{"compound": "HfGeW2Si2", "space_group": "Amm2", "method": "RPA@r2SCAN", "heat of formation [eV atom⁻¹]": 0.1}
{"compound": "ordered NbZrSe3.5Te0.5", "space_group": "Pm", "method": "vdW-DF2", "calculated band gap [eV]": 0.0}